First-principles data

Task: estimate the r²SCAN+rVV10 result for CdAuPtY (space group F-43m, no. 216).
Answer: signed distance to the hull of all other phases (positive above) 22 meV atom⁻¹ and DOS at the Fermi level 0.43 per eV per atom